We ran r2SCAN ΔSCF on HSE06 geometries on an O atom (bonded to 3 Al at 1.75 to 1.80 Å; 5.2 Å into the amorphous Al2O3 from the interface) in a stack of Al<sub>2</sub>O<sub>3</sub> film on the In<sub>0.5</sub>Ga<sub>0.5</sub>As(110) substrate (remark: atoms' shifts narrowly missed their lab check; one small model of the interface; the alloy is an ordered stand-in) and found that its core-level O 1s binding-energy shift (relative to the mean line inside the amorphous Al2O3) is -0.68 eV. We ran rev-vdW-DF2//r2SCAN+rVV10 on the reaction Ti* + 4 F* + HCl(g) → Ti vacancy + TiF3Cl(g) + HF(g) at a top Ti atom (originally bonded to 4 O and 2 F) on fluorinated anatase TiO2(101), with 10.3 F per nm² (1.16 nm² cell) (remark: r2SCAN+rVV10 missed its lab check on which materials etch) and found that its overall reaction energy per atom removed is 3.10 eV. We ran PBE0-D3(BJ)//ωB97X-D3(BJ) on the gas-phase dissociative electron attachment e⁻ + AlCl(NEt2) → AlCl + NEt2⁻ (remark: not checked against measurements) and found that its thermochemical threshold energy at 0 K is 1.30 eV. When the reaction SiHF2* → SiHF* + F* on Ru(0001) is calculated with RPBE//rev-vdW-DF2 (remark: further bonds break past the saddle), the activation barrier from the adsorbed reactant is 1.28 eV. We ran transition-state theory on rev-vdW-DF2//r2SCAN+rVV10 on the reaction N-H* + SiH2Cl2 → N-SiHCl2* + H2 (first ligand exchange) on (0001) surface of β-Si<sub>3</sub>N<sub>4</sub> covered with NH<sub>2</sub> (6.0 nm⁻²) and NH (6.0 nm⁻²) (lateral cell size 1.50 nm²) (remark: r2SCAN+rVV10 missed its lab check on barriers; other bonds change too) and found that its log10 of the rate of crossing the barrier in s⁻¹ (from the gas at 1 Torr, per free site, 100 °C) is -7.8, its log10 of the rate of crossing the barrier in s⁻¹ (from the gas at 1 Torr, per free site, 200 °C) is -6.1, its log10 of the rate of crossing the barrier in s⁻¹ (from the gas at 1 Torr, per free site, 300 °C) is -5.0, its log10 of the rate of crossing the barrier in s⁻¹ (from the gas at 1 Torr, per free site, 400 °C) is -4.1, its log10 of the rate constant of crossing the barrier in s⁻¹ (from the adsorbed state, 100 °C) is -2.1 and its log10 of the rate constant of crossing the barrier in s⁻¹ (from the adsorbed state, 200 °C) is 0.8. We ran B2GP-PLYP-D3(BJ)//ωB97X-D3(BJ) on gaseous ReF3⁻ (quartet, anion of: rhenium trifluoride) and found that its electronic energy of the sextet relative to the quartet is 0.39 eV. When gaseous CoCp (name: (cyclopentadienyl)cobalt) is calculated with ωB97M-V without VV10//ωB97X-D3(BJ), the dipole moment is 2.80 D. When wurtzite Al0.75Sc0.25N with Ga on 16.7% of the cation sites ((0001) film at -3% biaxial strain, one quasi-random Al28Sc12Ga8N48 cell) is calculated with LDA (remark: the same calculation in r2SCAN+rVV10 missed its lab check), the electromechanical coupling kt² is 5.0 %. We ran harmonic transition-state theory on rev-vdW-DF2 on the reaction CH2CCHCCH* → CH2CCH* + CHC* on Al-terminated RuAl(100) (remark: this method missed its lab check on barriers) and found that its log10 of the forward rate constant in s⁻¹ (200 °C) is 0.0, its log10 of the forward rate constant in s⁻¹ (300 °C) is 2.4, its log10 of the forward rate constant in s⁻¹ (400 °C) is 4.1, its log10 of the backward rate constant in s⁻¹ (300 °C, per site at unit coverages) is 6.6 and its log10 of the reaction probability per collision from the gas (300 °C) is 0.0. We ran optB88-vdW//rev-vdW-DF2 on the reaction CH2NHC* → CH2NC* + H* on Ni-terminated δ-Ni2Si(100) (axes b < a < c) (remark: the same calculation in rev-vdW-DF2 missed its lab check) and found that its activation barrier from the adsorbed reactant is 0.89 eV. When wurtzite Al<sub>0.75</sub>Sc<sub>0.25</sub>N with 8.33% Ca and 8.33% Zr on the cation sublattice (fully relaxed Al<sub>28</sub>Sc<sub>12</sub>Zr<sub>4</sub>Ca<sub>4</sub>N<sub>48</sub> supercell, one special quasi-random structure) is calculated with r2SCAN+rVV10, the mean Bader charge of Al is 2.49 e, the mean Bader charge of Zr is 2.29 e, the mean Bader charge of Sc is 1.89 e, the mean Bader charge of Ca is 1.43 e and the mean Bader charge of N is -2.23 e. When a vacancy–Si defect pair (V<sub>In</sub>–Si<sub>Ga</sub>) in indium gallium zinc oxide InGaZnO<sub>4</sub> in P2/m (Ga and Zn ordered in rows, charge -1, spin 1/2, on the In site with 6 O at a mean 2.19 Å, about C1 symmetry, nucleus: O with 1 Zn at 2.02 Å and 2 In at 2.24 Å, with the most spin) is calculated with PBEsol on HSE06 geometries, the isotropic ¹⁷O hyperfine coupling a is -19.7 MHz, the axial ¹⁷O hyperfine coupling b (A∥ = a + 2b) is -79.5 MHz, the quadrupole coupling eQVzz/h of ¹⁷O is -6.96 MHz and the net spin on the atom (in its Voronoi cell) is 0.561 electrons. We ran rev-vdW-DF2 on dissociation of adsorbed AlH(CH<sub>3</sub>)Cl into adsorbed Al(CH<sub>3</sub>)Cl and an adsorbed H atom on Al-terminated γ-TiAl(110) and found that its Al-H distance in the transition state (breaking bond) is 2.04 Å, its magnitude of the transition state's imaginary frequency (rigid slab) is 304 cm-1, its net Bader charge on the adsorbate in the transition state is -1.15 e and its zero-point correction to the forward barrier is -0.07 eV. We ran a collision-limit estimate on CCSD(T)//PBE0-D3(BJ) on the gas-phase reaction InCl3(PH3) → InCl3 + PH3 (remark: not checked against measurements) and found that its log10 of an upper bound on the high-pressure rate constant in s⁻¹ (200 °C) is 9.6, its log10 of an upper bound on the high-pressure rate constant in s⁻¹ (300 °C) is 10.9 and its log10 of an upper bound on the high-pressure rate constant in s⁻¹ (400 °C) is 11.8. We ran LDA on the polar Pca2₁ phase of Hf<sub>0.5</sub>Zr<sub>0.5</sub>O<sub>2</sub> with 12.5 cat.% Ti (one Hf<sub>14</sub>Zr<sub>14</sub>Ti<sub>4</sub>O<sub>64</sub> quasi-random supercell as a single-domain (001) film, equibiaxial strain of +2%, Voigt axes set with 1 on the long axis and 3 on the polarization vector counted from the fluorite structure) (remark: not checked against measurements) and found that its piezoelectric constant e33 is -2.64 C/m², its piezoelectric constant e31 is -3.79 C/m², its piezoelectric constant e32 is -2.56 C/m², its piezoelectric constant e15 is -0.62 C/m² and its piezoelectric constant e24 is 0.56 C/m². When tetragonal (P42/nmc) ZrO2 with Y on 9.38% of the cation sites and V on 9.38% of the cation sites (stress-free, one quasi-random Zr26Y3V3O64 cell) is calculated with r2SCAN+rVV10, the mean Bader charge of Y is 2.26 e, the mean Bader charge of Zr is 2.69 e, the mean Bader charge of V is 2.32 e and the mean Bader charge of O is -1.31 e.